With DFT-PBEsol, we obtain for Ag2HfSeO6 (Fm-3m, #225) (constrained to the Ag2HfTeO6 lattice) a CBM effective mass of 0.27 m₀.
With r2SCAN+D3(BJ), we obtain for C6H6N2O2Te (P-1, #2) (under an applied pressure of 1.5 GPa) (remark: doubtful) a CBM effective mass of 2.36 m₀.
With DFT-r2SCAN, we obtain for Li2InBS4 (Aem2, #39) a CBM effective mass of 0.45 m₀.
Calculations on PbCd2SSe2 (Cm, #8) with optB86b-vdW yield a CBM effective mass of 0.42 m₀.
With DFT-PBEsol, we obtain for GeSi5 (P-3m1, #164) (uniaxially strained by -1% along [0001]) (remark: doubtful: the gap is so narrow that the bands may be inverted) a CBM effective mass of 0.27 m₀.
With DFT-r2SCAN, we obtain for Ba2CdO3 (Pnma, #62) a CBM effective mass of 0.39 m₀.
With r2SCAN+rVV10, we obtain for C22I14 (C2/m, #12) a CBM effective mass of 0.63 m₀.
Calculations on B3AlN2As2 (Pm, #6) with TASK yield a CBM effective mass of 0.27 m₀.
Calculations on AgC2N3 (Pnma, #62) with DFT-r2SCAN (remark: doubtful) yield a CBM effective mass of 0.72 m₀.
Calculations on C14H18Br2At2N2 (P-1) (+1.5% uniaxial strain along [100]) with DFT-PBEsol (remark: doubtful) yield a CBM effective mass of 3.37 m₀.
With DFT-PBEsol, we obtain for CdZn5Se2Te4 (P3m1, #156) a CBM effective mass of 0.08 m₀.
With DFT-r2SCAN, we obtain for TlLi2BiCl6 (R-3, #148) a CBM effective mass of 0.86 m₀.
With DFT-r2SCAN, we obtain for CuNCO (Cm) (+3.6% uniaxial strain along [010], other dimensions held) a CBM effective mass of 1.32 m₀.
With DFT-r2SCAN, we obtain for Rb2LiAgBr2Cl2 (Pmm2, #25) a CBM effective mass of 0.40 m₀.
With rVV10, we obtain for Ge5H10N2Te2 (C2/c, #15) (under an applied pressure of 6 GPa) a CBM effective mass of 0.54 m₀.
With rVV10, we obtain for C5FeO5 (C2/c, #15) (under an applied pressure of 0.5 GPa) a CBM effective mass of 4.51 m₀.
Calculations on Sc3Ga2Al3P8 (Cmm2, #35) ((001)-plane biaxial strain: +1.6%) with TPSS yield a CBM effective mass of 0.36 m₀.
Calculations on Bi2WO6 (C2/m, #12) (uniaxially strained by -3% along [010]) with DFT-r2SCAN yield a CBM effective mass of 1.22 m₀.
Calculations on Y3NbO7 (Cmcm, #63) ((001) biaxial strain, ε∥ = +2.4%, ε⊥ = 0) with DFT-HSE06 (remark: doubtful) yield a CBM effective mass of 1.21 m₀.
With DFT-PBEsol, we obtain for Cd2HgZn2Te5 (R3m, #160) (remark: doubtful: the gap is so narrow that the bands may be inverted) a CBM effective mass of 0.03 m₀.
Calculations on LiSeO2F (P21/m) with DFT-r2SCAN yield a CBM effective mass of 2.38 m₀.
Calculations on InGaZnO4 (R3m, #160) ((10-10) biaxial strain, ε∥ = +1.5%, ε⊥ = 0) with mBJ yield a CBM effective mass of 0.32 m₀. Experiment gives unstrained InGaZnO4 (amorphous) an electron mass of 0.34 m_e.
With DFT-PBEsol, we obtain for K2Cu2TiSe4 (C222) a CBM effective mass of 0.76 m₀.
With DFT-PBEsol, we obtain for Ti2RuNiAs2 (I-42d, #122) a CBM effective mass of 1.05 m₀.
Calculations on LiAlSe2 (Aem2, #39) with SCAN yield a CBM effective mass of 0.34 m₀.
With DFT-r2SCAN, we obtain for Cs3Rb2CuSbP (R3m, #160) a CBM effective mass of 0.24 m₀.
With r2SCAN+D3(BJ), we obtain for GaSeBr7 (Pc, #7) a CBM effective mass of 1.68 m₀.
Calculations on C3H3BrN2S3 (P2_1/m, #11) with r2SCAN+D3(BJ)+SOC (remark: doubtful) yield a CBM effective mass of 3.54 m₀.
With DFT-r2SCAN, we obtain for RbNaZnTe2 (C2/c, #15) a CBM effective mass of 0.22 m₀.
With r2SCAN+D3(BJ), we obtain for In4SeS3 (Cm, #8) a CBM effective mass of 0.15 m₀.
Calculations on C18H10Cl2O2S2 (P-1, #2) (uniaxially strained by -3.6% along [100]) with TASK (remark: doubtful) yield a CBM effective mass of 8.47 m₀.
With DFT-r2SCAN, we obtain for KAu2P (I-42d) (-1.5% biaxial strain in the (001) plane) (remark: doubtful) a CBM effective mass of 0.38 m₀.